Computed values

We ran RPBE on interstitial H at the metastable form of the Σ5 (310)[001] symmetric tilt grain boundary in θ-CuAl2 (areal solute density 1/0.91 nm⁻²) (remark: not checked against measurements; a lower structure may exist) and found that its segregation energy of the most favorable segregation site, with respect to an interstitial site in bulk CuAl2 (negative for binding) is -0.17 eV.